Task: estimate the rev-vdW-DF2 result for C2H2 on Mo(321) (remark: this method missed its lab check on binding energies).
Answer: ΔG of adsorption at 200 °C and a pressure of 10 Pa, harmonic adsorbate model -2.60 eV, ΔG of adsorption at 300 °C and a pressure of 10 Pa, harmonic adsorbate model -2.34 eV and ΔG of adsorption at 400 °C and a pressure of 10 Pa, harmonic adsorbate model -2.09 eV

Q: What does LAK + Landauer transport give for Mg at the Σ7 [0001] symmetric tilt grain boundary with (21-30) boundary plane in hcp Ru (substitutional (Ru replaced), solute loading 3.28 atoms per nm²) (remark: the same calculation in r2SCAN missed its lab check on pure metals' clean boundaries; may not be converged)?
A: The increase in resistance-area product over the clean boundary is 0.285 fΩ m², the AR is 0.863 fΩ m², the average probability of electron reflection is 55.9 % and the G/A (Landauer) is 0.6470 ×10¹⁵ S/m².

Q: What does rev-vdW-DF2 give for the CH3O overlayer on ScSi(010) (mixed Sc/Si termination, c < a < b) (slab cell with a surface area of 1.16 nm²) (remark: not checked against measurements; the surface itself rearranges; the program warned about an electronic state; may be far too high, as forms that rebuild the surface were set aside)?
A: The mean energy of formation per adspecies at a surface density of 10.3 nm⁻², relative to CH4(g), H2O(g) and H2(g) is -0.26 eV and the mean energy of formation per adspecies at a surface density of 12.0 nm⁻², relative to CH4(g), H2O(g) and H2(g) is 0.06 eV.

Q: What does ωB97M-V without VV10//ωB97X-D3(BJ) give for gaseous GaMe(nBu) (name: butyl(methyl)gallium) (remark: not checked against measurements)?
A: The α_iso (static, electronic) is 15.3 Å³.

Q: What does scalar-relativistic r2SCAN give for a single gas-phase pair of neutral Si and Rh atoms (lowest-energy state found, classical scattering from the repulsive branch, Rh incident on Si at rest, as a function of laboratory energy) (remark: not checked against measurements)?
A: The nuclear stopping cross-section ε_n at an incident energy of 466 eV is 561 eV Å², the nuclear stopping cross-section ε_n at an incident energy of 1399 eV is 1060 eV Å², the nuclear stopping cross-section ε_n at an incident energy of 4664 eV is 1780 eV Å² and the nuclear stopping cross-section ε_n at an incident energy of 13992 eV is 2570 eV Å².

Task: estimate the r2SCAN+rVV10 result for the 180° domain wall on the (21-30) plane in wurtzite Al0.750Ga0.250N (stepped IDB* (a kink each 2½ cells), propagating through movement of those kinks, one randomly drawn configuration (216 sites)).
Answer: single-domain lattice constant a 3.121 Å and single-domain lattice constant c 5.031 Å

Q: What does CCSD(T)//ωB97X-D3(BJ) give for the gas-phase dissociative electron attachment e⁻ + AsH2(iPr) → AsH(iPr) + H⁻ (remark: not checked against measurements)?
A: The reaction threshold energy from thermochemistry at 0 K is 2.37 eV.

Task: estimate the r2SCAN+rVV10 result for a surface Zn atom (bonded to 3 O, and to O of the adsorbate; 1.6 Å below the adsorbate-free surface's top heavy atom) beside reacted HCOOH (split into CHO2 (on In and Zn) and H (on O)) on pristine am-InGaZnO4 surface (adsorbed at an areal density of 0.86/nm²) (remark: one small patch, and a learned potential made the glass; other products may be lower).
Answer: minimum Zn–O bond length 1.93 Å, maximum Zn–O bond length 2.04 Å and zinc–oxygen bond distance to the adsorbate 2.01 Å

Q: What does r2SCAN give for an O atom (neighbours Ga at 1.81 Å (which has 3 O), Ga at 1.90 Å (5 O), In at 2.28 Å (6 O); 2.92 Å from the defect) at an O vacancy (charge +1; the missing O was bonded to 2 In and 1 Ga; nearest metals Ga at 2.0 Å, In at 2.3 Å, In at 2.4 Å, Ga at 2.9 Å and In at 3.5 Å) in amorphous InGaO_x (In/Ga = 3/1) (remark: not checked against measurements; a learned potential made the glass; it may ionize in a larger cell; this form is never the stable one in HSE06)?
A: The ¹⁷O isotropic hyperfine coupling constant is -38.2 MHz, the principal value of A(¹⁷O) with the smallest magnitude is -32.3 MHz, the intermediate-magnitude ¹⁷O A-tensor principal component is -32.6 MHz and the ¹⁷O hyperfine principal value (largest in magnitude) is -49.7 MHz.

Task: estimate the HSE06 result for a Co-for-Ga substitution (CoGa) in GaN (remark: this method missed its lab check on levels).
Answer: 0–0 transition energy for electron capture starting from charge state 0 1.75 eV, Franck-Condon shift d_FC for capture of an electron by a center of charge 0 0.50 eV, mean phonon energy ħω for electron capture at q = 0 77 meV, HR factor S, lower limit (e⁻ capture, charge state 0) 6.4, classical electron capture barrier ΔE_b (initial charge 0) 0.79 eV and emission peak energy for radiative electron capture in charge state 0 1.25 eV

Q: What does rev-vdW-DF2 give for F incorporated interstitially just under the mixed Al–Co termination of CoAl(110) (1.5 F atoms/nm², lowest-energy site 2.15–4.3 Å below the surface)?
A: The maximal displacement magnitude among host atoms is 0.46 Å and the energy penalty for host lattice deformation is 2.01 eV.

Q: What does PBEsol give for rutile-structured TiO2 ((101)-oriented film, in-plane lattice constants fixed to those of RhO2, space group P21/c) (remark: not checked against measurements)?
A: The total-energy difference (strained minus stress-free cell) is 18.1 meV per formula unit, the average in-plane stress σ_avg (> 0 for tension) is -5.6 GPa, the in-plane strain imposed via the basal lattice parameter (positive = tensile) is -2.74 % and the in-plane lattice-mismatch strain via c (negative if compressive) is 4.78 %.